Calculated properties

r²SCAN with HSE06 band edges run on CuAu-ordered AlGaAs₂, K incorporated on the Ga sublattice (K_Ga), ordered structure, atoms exchanged with the bulk elements (remark: not converged with the cell's size; not checked against measurements) finished: ΔH_f (E_F = E_VBM + E_g/2) = 3.09 eV, thermodynamically stable charge state at E_F = E_VBM + E_g/2 = -1 e
rev-vdW-DF2 with HSE06 band edges run on cubic CdMg₃Te₄ in P-43m, Er incorporated on the Mg sublattice (Er_Mg), ordered structure, atoms exchanged with the bulk elements (remark: the guest's 4f shell is frozen; not checked against measurements) finished: ΔH_f (E_F = E_VBM + E_g/2) = -0.28 eV, thermodynamically stable charge state at E_F = E_VBM + E_g/2 = 1 e
rev-vdW-DF2 with HSE06 band edges run on trigonal YOF, K in an interstitial position (Kᵢ), atoms exchanged with reservoirs of the pure elements (remark: a lower state may be missing; not converged with the cell's size; not checked against measurements) finished: ΔH_f (E_F = E_VBM + E_g/2) = 2.29 eV, thermodynamically stable charge state at E_F = E_VBM + E_g/2 = 1 e
HSE06 run on Al4Sb3As in P-43m, Br on Sb's site, an ordered alloy, with the pure elements as reservoirs (remark: not checked against measurements) finished: ΔH_f (E_F = E_VBM + E_g/2) = 0.97 eV, thermodynamically stable charge state at E_F = E_VBM + E_g/2 = 2 e, defect formation energy at the valence band maximum (q = +2) = -0.45 eV, defect formation energy at the valence band maximum (q = 0) = 1.36 eV
r²SCAN+rVV10 with HSE06 band edges run on monoclinic As₂Te₃, Bi incorporated on the As sublattice (Bi_As), 4i Wyckoff site, 3 Te neighbours, mean distance 2.67 Å, chemical potentials set to the elemental phases (remark: not checked against measurements) finished: ΔH_f (E_F = E_VBM + E_g/2) = -0.51 eV, thermodynamically stable charge state at E_F = E_VBM + E_g/2 = 0.00 e
HSE06 run on cubic Al₃GaP₄ in P-43m, Pd incorporated on the Ga sublattice (Pd_Ga), ordered structure, atoms exchanged with the bulk elements (remark: a hybrid suits this metal reservoir poorly; not checked against measurements) finished: ΔH_f (E_F = E_VBM + E_g/2) = 2.21 eV, thermodynamically stable charge state at E_F = E_VBM + E_g/2 = -1 e, defect formation energy at the valence band maximum (q = +1) = 1.94 eV, defect formation energy at the valence band maximum (q = 0) = 2.34 eV, defect formation energy at the valence band maximum (q = -1) = 3.37 eV, defect formation energy at the valence band maximum (q = -2) = 5.20 eV
r²SCAN+rVV10 with HSE06 band edges run on tetragonal ZnMgSe₂ in P-4m2, Zr incorporated on the Mg sublattice (Zr_Mg), ordered structure, atoms exchanged with the bulk elements (remark: not checked against measurements) finished: ΔH_f (E_F = E_VBM + E_g/2) = 0.96 eV, thermodynamically stable charge state at E_F = E_VBM + E_g/2 = 2 e
rev-vdW-DF2 with HSE06 band edges run on luzonite AlGa₃As₄ in P-43m, Pt incorporated on the Al sublattice (Pt_Al), ordered structure, atoms exchanged with the bulk elements (remark: a lower state may be missing; not checked against measurements) finished: ΔH_f (E_F = E_VBM + E_g/2) = 2.21 eV, thermodynamically stable charge state at E_F = E_VBM + E_g/2 = -1 e
r²SCAN with HSE06 band edges run on Zn2SnO4 in P4122, Ti on Zn's site, on the 4a site with 6 O neighbours at a mean 2.13 Å, with the pure elements as reservoirs (remark: not checked against measurements) finished: ΔH_f (E_F = E_VBM + E_g/2) = -5.68 eV, thermodynamically stable charge state at E_F = E_VBM + E_g/2 = 2 e
rev-vdW-DF2 with HSE06 band edges run on InAl7N8 in Cm, Pd on In's site, an ordered alloy, with the pure elements as reservoirs (remark: not checked against measurements) finished: ΔH_f (E_F = E_VBM + E_g/2) = 3.45 eV, thermodynamically stable charge state at E_F = E_VBM + E_g/2 = 0.00 e
r²SCAN with HSE06 band edges run on Aurivillius-phase Ta₂Bi₂SrO₉ in Cmc2₁, B incorporated on the Ta sublattice (B_Ta), atoms exchanged with reservoirs of the pure elements (remark: not checked against measurements) finished: ΔH_f (E_F = E_VBM + E_g/2) = 5.95 eV, thermodynamically stable charge state at E_F = E_VBM + E_g/2 = -2 e
rev-vdW-DF2 with HSE06 band edges run on GaAlSb2 in P-4m2, K on Ga's site, an ordered alloy, with the pure elements as reservoirs (remark: not converged with the cell's size; not checked against measurements) finished: ΔH_f (E_F = E_VBM + E_g/2) = 2.03 eV, thermodynamically stable charge state at E_F = E_VBM + E_g/2 = -2 e